orthorhombic Rb2PdS2 (Immm) was studied in r2SCAN, where its calculated density equals 4.281 g/cc, its average nearest-neighbour interatomic distance equals 2.786 Å, its cell parameter a equals 3.652 Å, its b-axis lattice constant equals 7.366 Å, its c equals 9.847 Å and its mean Rb-site bond distance (CN = 17) equals 3.758 Å.
hexagonal ScPtGa (P6_3/mmc) was studied in r2SCAN, where its calculated density equals 10.07 g/cc, its average nearest-neighbour interatomic distance equals 2.674 Å, its cell parameter a equals 4.383 Å, its c equals 6.137 Å and its mean Sc-site bond distance (CN = 14) equals 2.975 Å.
CaMgRh2N2 (Fmmm) was studied in r2SCAN, where its calculated density equals 5.726 g/cc, its average nearest-neighbour interatomic distance equals 2.031 Å, its cell parameter a equals 7.470 Å, its b-axis lattice constant equals 7.478 Å, its c equals 12.38 Å and its average distance between Ca and its 4 nearest neighbours equals 2.501 Å.
Within r2SCAN, Mg4SSe3 (Pm-3m) (+1.6% uniaxial strain along [110]) is found to have a calculated density of 3.826 g/cc, an average nearest-neighbour interatomic distance of 2.689 Å, a shortest Mg–neighbor distance in the first coordination shell of 2.689 Å, a longest center-to-vertex distance in the Mg coordination polyhedron of 2.718 Å and a strain averaged over the two transverse directions of -0.334 %.